Calculated properties

With optB88-vdW//rev-vdW-DF2, we obtain for the reaction BHI* → BH* + I* on Mo(110) (remark: not checked against measurements) a reaction energy for separately adsorbed reactants and products of -1.02 eV.